HSE06 on r2SCAN geometries gives an O atom (bonded to 2 In and 1 Ga; 3.83 Å from the defect) at interstitial H (charge -1; as a hydroxyl; nearest metals Ga at 2.4 Å, In at 2.7 Å, Ga at 2.7 Å, In at 2.9 Å and Ga at 3.2 Å) in a-InGaZnO4 (cooling rate 3 K/ps) (remark: such values missed their lab check; a learned potential made the glass; it may ionize in a larger cell; metals trap two of the electrons, and in HSE06 such forms are almost never as stable as charge +1) a ¹⁷O quadrupole coupling constant (C_Q) of 5.06 MHz.

r2SCAN+rVV10 predicts that the reaction O-Ta(NMe2)4* + H → O-Ta(NMe2)3(NMeCH2)* + H2 (hydrogen abstraction by a radical; following O-H* + Ta(NMe2)5 → O-Ta(NMe2)4* + HNMe2; the grafted Ta is bonded to one O of the surface) on hydroxylated α-cristobalite SiO2(101) with 4.9 single silanols per nm² (periodic surface cell, 1.63 nm²) has a zero-point energy correction to the activation energy from the adsorbed state of -0.05 eV, a difference in zero-point energy between the transition state and the separated reactants of -0.05 eV, a ZPE(adsorbed state before reaction) − ZPE(separated reactants) of 0.01 eV and a ΔZPE of reaction (separated reactants → separated products) of -0.08 eV.